DFT results

Within DFT (PBEsol), Al1 Mn4 Zn3 (Im-3m, #229) is found to have an E_MCA (positive: easy axis, negative: easy plane) of 0.000 meV/atom, a MAE density (easy axis if positive) of 0.000 MJ/m³, a m_L (most magnetic element) of 0.017 μ_B, a ΔE_mix vs. Pm-3m MnAl and Pm-3m MnZn of 9.972 meV/atom and an isotropic Poisson ratio (VRH) of 0.325.